First-principles data

r2SCAN gives PdPt₄Cu (P4/mmm) an absorption cross section per particle volume (C_abs/V) for a small sphere immersed in water, 400 to 700 nm of 13 μm²/μm³ and an absorption cross section per particle volume (C_abs/V) for a small sphere immersed in water, 700 to 1350 nm of 2.3 μm²/μm³.